Calculated properties

the initially bare MgO(100) surface at HCl coverage of 5.7 nm⁻² (1.41 nm² cell) was studied in r2SCAN+rVV10 (remark: a rebuilt layer, which a real surface needn't reach; from a provisional projection), where its back-bond strength as mean ICOHP before modification, O–Mg bonds that stay intact at surface O bonding to 1 added H equals -1.45 eV and its ⟨ICOHP⟩ of intact O–Mg backbonds, after modification, surface O with 1 added H equals -1.13 eV.